1. gas-phase reaction SeMe2 + H2O → SeMe(OH) + CH4: PBE0-D3(BJ) (remark: not checked against measurements; the barrier from the reactants' complex may be much higher) single-step enthalpy of the transition state relative to separated reactants at 298 K 333.9 kJ/mol, entropy of activation at 298 K and 1 bar (elementary step, from separated reactants) -139 J/(mol K)